Computed values

| formula | symmetry | system | method | remark | result |
|---|---|---|---|---|---|
| bixbyite In2O3 | Ia-3 | Sc on In's site, C2-symmetric In site, charge +2, no free-carrier scattering | HSE06 (partly with r2SCAN force constants) + T-matrix and Boltzmann transport | the same calculation in r2SCAN missed its lab check on dopants that give free carriers; the defect's scattering is probably a little low | defect concentration giving ΔκL/κL,0 = −10% at room temperature 9e+19 per cm³ |
| beta-gallium oxide | C2/m, monoclinic | Mo_Ga, tetrahedral Ga site, charge +1, 2 unpaired electrons, no free-carrier scattering, averaged over directions | r2SCAN + T-matrix and Boltzmann transport | this method missed its lab check on dopants that give free carriers; the defect's scattering is probably a little low; leaves out scattering by the defect's spin or reorientation | defect concentration giving ΔκL/κL,0 = −10% at room temperature 1.5e+19 per cm³; defect concentration giving ΔκL/κL,0 = −50% at room temperature 3.6e+20 per cm³ |
| zinc-blende gallium antimonide | F-43m, cubic | Cu_i, q = +1, without phonon-carrier scattering | PBEsol (partly with r2SCAN force constants) + T-matrix and Boltzmann transport | the same calculation in r2SCAN missed its lab check on dopants that give free carriers; the defect's scattering is probably a little low; the host's gap nearly or wholly closes in this functional | defect concentration giving ΔκL/κL,0 = −10% at room temperature 1.2e+19 per cm³; defect concentration giving ΔκL/κL,0 = −50% at room temperature 2.2e+20 per cm³ |
| 4H-silicon carbide | - | K_C, hexagonal C position in the 4H lattice, charge q = +1, 2 unpaired e⁻, free-carrier scattering omitted, directional avg. | HSE06 (partly with r2SCAN force constants) + T-matrix and Boltzmann transport | the same calculation in r2SCAN missed its lab check on dopants that give free carriers; the defect's scattering is probably a little low; leaves out scattering by the defect's spin or reorientation; from a small supercell, whose images affect the defect strongly | defect concentration giving ΔκL/κL,0 = −10% at room temperature 1.8e+18 per cm³; defect concentration giving ΔκL/κL,0 = −50% at room temperature 4.6e+19 per cm³ |